Calculated properties

formula	space group	method	remark	formation enthalpy [eV per atom]	experimental value
MgCd₃O₄	Cmmm	SevenNet-0 (machine-learned potential)	-	-1.4	-
Zr₆CN₃	C2	PET-OMat-S (machine-learned potential)	-	-1.4	-
Ta₃CSe₃	R3̄	r2SCAN+D3(BJ)	-	-0.8	-
HfZr3VN5	I4mm	PBEsol	not the ground state	-1.7	-
η-AuSn4	Ccce	LDA	doubtful: it includes the strain energy of another functional's geometry	-0.1	AuSn4 (η, Aea2): formation enthalpy -38.7 kJ/mol (273 K)
ScIn2AlN4	R3m	r2SCAN+D3(BJ)-ATM	-	-0.8	-
Mo₂Co₃NiSi₆	Pm	r2SCAN	-	-0.3	-
Sc4C3	I-43d	r2SCAN+SOC	doubtful: it includes the strain energy of another functional's geometry	-0.7	-
WVMo₂Se₈	Cm	rev-vdW-DF2	-	-0.6	-
Mg₄Te₃S	Cm	r2SCAN	-	-1.2	-
B4As3P	P63mc	RPA@r2SCAN	-	-0.2	-
Sr₄TeS₃	Pm3̄m	PBEsol+D3(BJ)	-	-2.1	-
Ag₂Cu₄AsPS₈	Pm	PBEsol	-	-0.2	-
Sc₂InN₃	P4/nmm	vdW-DF2	doubtful: it includes the strain energy of another functional's geometry	-1.3	-
WAlN₂	P3m1	PET-OMAD-S (machine-learned potential)	-	-0.8	-
Pt₄Ag₂SeS₅	Cm	r2SCAN	-	-0.4	-